{"compound": "glassy ZnO-SiO2-Al2O3-Ga2O3 (16.7 mol% SiO2, 7.2 mol% Al2O3 and 3.9 mol% Ga2O3, balance ZnO)", "method": "r2SCAN with HSE06's shift", "remark": "a learned potential made the glass", "refractive index at a wavelength of 633 nm": 1.829}
{"compound": "glassy Ge5Si18Te77", "method": "r2SCAN with HSE06's shift", "remark": "a learned potential made the glass; this method failed a lab check: Tauc gap, between like materials", "theoretical band gap energy by the Tauc method [eV]": 0.932}
{"compound": "glassy In2O3-Ga2O3-MgO-ZnO (26.9 mol% Ga2O3, 20.2 mol% MgO and 11.8 mol% ZnO, balance In2O3)", "method": "r2SCAN+rVV10", "remark": "a learned potential made the glass", "volumetric mass density [g/cm^3]": 5.998, "E-modulus [GPa]": 111, "average coordination number of the cations": 5.13, "average bond length [Å]": 2.061, "energy of formation ΔE_f [eV atom⁻¹]": -1.95}
{"compound": "amorphous Si65Y35 oxide", "method": "r2SCAN meta-GGA", "remark": "a learned potential made the glass", "per-atom formation energy [eV atom⁻¹]": -3.203}
{"compound": "amorphous As44Se43.7Te12.3", "method": "HSE06 hybrid DFT", "remark": "a learned potential made the glass", "theoretical band gap excluding tail states [eV]": 1.88}
{"compound": "glassy SnO2-ZnO-SiO2-In2O3 (13.3 mol% ZnO, 10.3 mol% SiO2 and 2.6 mol% In2O3, balance SnO2)", "method": "r2SCAN meta-GGA", "remark": "a learned potential made the glass", "ε(0)": 13.1}
{"compound": "glassy Zr0.57Hf0.43OxNy (N/(N+O) = 0.5)", "method": "r2SCAN meta-GGA", "remark": "a learned potential made the glass", "ε(0)": 29.2}
{"compound": "glassy SiO2-ZrO2-P2O5 (23.7 mol% ZrO2 and 3.1 mol% P2O5, balance SiO2)", "method": "r2SCAN with HSE06's shift", "remark": "a learned potential made the glass", "theoretical band gap energy by the Tauc method [eV]": 6.00, "refractive index at a wavelength of 633 nm": 1.598}
{"compound": "glassy Zn0.5In0.39Sn0.11O1.305", "method": "r2SCAN+rVV10", "remark": "a learned potential made the glass", "volumetric mass density [g/cm^3]": 6.265, "E-modulus [GPa]": 104, "average coordination number of the cations": 4.92, "average bond length [Å]": 2.071, "energy of formation ΔE_f [eV atom⁻¹]": -1.66}
{"compound": "amorphous Ge35As30S35", "method": "r2SCAN+rVV10", "remark": "a learned potential made the glass", "volumetric mass density [g/cm^3]": 3.991, "E-modulus [GPa]": 33.3, "⟨CN⟩": 2.99, "average bond length [Å]": 2.380, "energy of formation ΔE_f [eV atom⁻¹]": -0.0813}
{"compound": "glassy ZnO/Ta2O5-doped TiO2 (14.1 mol% ZnO and 8.1 mol% Ta2O5)", "method": "r2SCAN with HSE06's shift", "remark": "a learned potential made the glass", "theoretical band gap energy by the Tauc method [eV]": 3.97, "refractive index at a wavelength of 633 nm": 2.382}
{"compound": "amorphous Ge17Si15As8Se60", "method": "r2SCAN+rVV10", "remark": "a learned potential made the glass", "volumetric mass density [g/cm^3]": 3.904, "E-modulus [GPa]": 17.4, "⟨CN⟩": 2.70, "average bond length [Å]": 2.360, "energy of formation ΔE_f [eV atom⁻¹]": -0.254}
{"compound": "amorphous Ge49Se51", "method": "r2SCAN with HSE06's shift", "remark": "a learned potential made the glass", "refractive index at a wavelength of 1550 nm": 3.474}
{"compound": "glassy Si0.88N0.12 (ρ = 2.424 g/cm³)", "method": "r2SCAN meta-GGA", "remark": "a learned potential made the glass", "ε(0)": 14.5}
{"compound": "glassy Al2O3-SiO2 (40 mol% SiO2, balance Al2O3)", "method": "a learned potential", "volumetric mass density [g/cm^3]": 2.747, "atomic density (N) [atoms/nm³]": 81.54, "average coordination number of the cations": 4.322}
{"compound": "melt-quenched amorphous Nb32Ni18W50", "method": "r2SCAN meta-GGA", "remark": "a learned potential made the glass", "volumetric mass density [g/cm^3]": 13.72, "⟨CN⟩": 12.6, "average bond length [Å]": 2.859, "energy of formation ΔE_f [eV atom⁻¹]": 0.221}
{"compound": "amorphous Al72Hf28 oxide", "method": "r2SCAN meta-GGA", "remark": "a learned potential made the glass", "ε(0)": 11.4}
{"compound": "glassy Ag5Ge17In12Te66", "method": "r2SCAN+rVV10", "remark": "a learned potential made the glass", "volumetric mass density [g/cm^3]": 5.808, "E-modulus [GPa]": 25.2, "⟨CN⟩": 3.09, "average bond length [Å]": 2.803, "energy of formation ΔE_f [eV atom⁻¹]": -0.0485}
{"compound": "amorphous Si63Ca37 oxynitride with 45% N", "method": "r2SCAN with HSE06's shift", "remark": "a learned potential made the glass", "theoretical band gap energy by the Tauc method [eV]": 5.24, "refractive index at a wavelength of 633 nm": 1.814}
{"compound": "glassy Al0.8Ge0.2O1.6", "method": "r2SCAN with HSE06's shift", "remark": "a learned potential made the glass", "theoretical band gap energy by the Tauc method [eV]": 4.64, "refractive index at a wavelength of 633 nm": 1.709}
{"compound": "melt-quenched amorphous Co30Ta13Ti57", "method": "r2SCAN meta-GGA", "remark": "a learned potential made the glass", "volumetric mass density [g/cm^3]": 7.576, "⟨CN⟩": 12.5, "average bond length [Å]": 2.790, "energy of formation ΔE_f [eV atom⁻¹]": -0.0550}
{"compound": "glassy S13Sb40Se47", "method": "r2SCAN with HSE06's shift", "remark": "a learned potential made the glass", "refractive index at a wavelength of 1550 nm": 3.222}
{"compound": "glassy As15Ge35Se39Te11", "method": "r2SCAN+D3", "remark": "a learned potential made the glass", "per-atom formation energy [eV atom⁻¹]": -0.0761}
{"compound": "glassy SnO2-ZnO-MgO (29 mol% ZnO and 25 mol% MgO, balance SnO2)", "method": "r2SCAN with HSE06's shift", "remark": "a learned potential made the glass", "refractive index at a wavelength of 633 nm": 1.988}